DFT results

According to r²SCAN+rVV10, a C atom (in C7H6O; bonded to H and 2 C; one of 5 alike) of reacted benzaldehyde (inserted into a surface Si-O bond) on amorphous SiO₂ with 4.1 OH groups/nm² (coverage 0.69 per nm²) (remark: one small patch, and a learned potential made the glass; the surface is metastable, as it has a lower form; other products may be lower) has a length of the C–H bond of 1.08 Å, a bond distance R(C–C) of 1.39 Å and a perpendicular height above the outermost heavy atom of the adsorbate-free substrate of 2.5 Å.